Within DFT (PBE), InGaAsSb [Pm] (+4.5% shear strain between [100] and [010]) is found to have an E_strain of 4.885 meV/atom and a shear stress τ of 1.190 GPa.
trigonal ordered Ge0.25Si0.75 [#156] (+1.5% equibiaxial strain in (0001)) was studied in DFT-LDA, where its E_strain equals 6.172 meV/atom and its mean in-plane stress σ∥ (positive = tensile) equals 3.165 GPa.
orthorhombic ordered CdSe0.5Te0.5 [#31] (+6.75% shear deformation between [001] and [100]) was studied in Stillinger-Weber (force field), where its E_strain equals 9.629 meV/atom and its shear stress τ equals 1.463 GPa.
An isolated sheet of TlI (thallium(I) iodide) (in-plane εxx = εyy = +2%) was studied in SevenNet-0 (machine-learned potential), where its E_strain equals 3.152 meV/atom and its mean in-plane 2D stress (positive = tensile) equals 0.383 N/m.